Calculated properties

Sc3GaO6 [Ia-3], temperature: 300 by HSE06 → lattice thermal conductivity along c at 300 K by the Boltzmann equation in HSE06 5.73 W/(m K)
D022-TiGa3 [I4/mmm] by r2SCAN → net moment 0.00 μB/atom
VFe [Fd-3m], (111) surface by r2SCAN → work function 3.81 eV
SnW2O8 [P2/c] by perturbation theory (r2SCAN) → electronic permittivity, as AMSET was given it 4.3
HfTi3N2 [Amm2] by the bands' velocities (r2SCAN, with PBEsol's spin-orbit correction) → plasma energy in r2SCAN, with any correction for spin-orbit coupling 3.76 eV
AgAlTe2 [P-4m2] by r2SCAN → shear modulus 17 GPa, Young's modulus 45 GPa
Sc2Ni6C [P4/mmm] by r2SCAN → redness a* less yellowness b* -6.9
In3AlAs4 [P-43m] by HSE06 → calculated band gap 1.04 eV